| compound | symmetry | case | method | remark | result |
|---|---|---|---|---|---|
| tetragonal LaY2Cd | P4/mmm, tetragonal | keeping the LaY2In lattice | WC | - | N(E) within ~0.2 eV of E_F 1.455 states/eV per atom; Fermi-surface average of v_F 2.419 10⁵ m/s |
| Hf2CrN | Immm | - | r2SCAN | doubtful: the run may have ended in a false, metastable or unconverged electronic or spin state | N(E) within ~0.2 eV of E_F 0.600 states/eV per atom; Fermi-surface average of v_F 3.076 10⁵ m/s; spin polarization around the Fermi energy -11.95 %; maximum site-projected spin moment 1.004 μB |